Within r2SCAN+rVV10, the band of the Hf-O stretch of OH bonded to Hf and In (one mode per cell) at the reacting site after the step Hf-O-H* + InMe3 → Hf-O-InMe2* + CH4 (earlier: HfCl4 binds at O-H and loses Cl as HCl, then H2O replaces the grafted group's Cl with OH, releasing HCl (three times)) on OH-terminated α-cristobalite SiO2(101) with 4.9 single Si-OH groups per nm² (cell area 1.6 nm²) (remark: such values missed their lab check in r2SCAN+rVV10; the product may have lower forms) is found to have a harmonic wavenumber of 553 cm-1.